First-principles data

LuO(NO$_3$) [I$\bar{4}$]; r2SCANh, of the electrons alone, at long wavelengths; birefringence: 0.022; optical index n: 1.494
Hf4CN3 [R-3m]; r2SCAN, for the best-conducting or the mean polarisation (remark: above a zero of ε1 at 2.86 eV that is too damped to count); lowest plasmon excitation energy (polarization-averaged or polarized along the best-conducting direction): 18.68 eV
Bi$_2$Te$_2$Se (0001) [R$\bar{3}$m]; r2SCAN+rVV10; valence band maximum below the vacuum level: 5.43 eV
Be$_2$GeO$_4$ [Pnnm]; HSE06 hybrid DFT; calculated bandgap energy: 5.95 eV
CaCu7O8 [P42/m]; r2SCAN+U; ΔH$_f$: -1.07 eV per atom
Pb3Y2Si3O12 [P63/m], (0001) surface; r2SCAN meta-GGA; surface formation energy: 0.78 J/m²
LiCu$_2$Sn (211) [Pmmn]; r2SCAN meta-GGA; surface formation energy: 0.86 J/m²
BeGaNS [R3m]; r2SCAN meta-GGA; electronic part of the relative permittivity at the r²SCAN level: 5.52
Sc$_5$Si$_2$S$_3$ [Cmmm]; phonons alone in r2SCAN, at 300 K; electronic mean free path ℓ at room temperature from r²SCAN, with any spin–orbit coupling correction included: 6.8 nm; resistivity due to electron-phonon scattering at room temperature: 32.90 μΩ-cm
SrNi$_6$Al$_6$TiO$_{18}$ [R$\bar{3}$]; r2SCAN+U; atomic volume: 9.5 Å³/atom
PtGa [Pnma]; r2SCAN meta-GGA; bulk resistivity at room temperature: 9.0 μΩ-cm
Ca$_3$Sc$_4$O$_8$ [Cmcm]; r2SCAN meta-GGA; polarization-dependent reflectance difference (633 nm): 28 points; average interband ε$_2$ from 800 to 2500 nm: 8.8; mean absorption cross section per unit volume of a small sphere in water at wavelengths from 700 to 1350 nm: 36.2 μm² per μm³; mean absorption cross section per unit volume of a small sphere in water at wavelengths from 400 to 700 nm: 10.9 μm² per μm³